YHf2Ta in Pmm2, -1.6% biaxial strain in the (001) plane | PBE | maximum distance from Y to its first-shell neighbors: 3.331 Å | strain perpendicular to the (001) plane: 1.500 %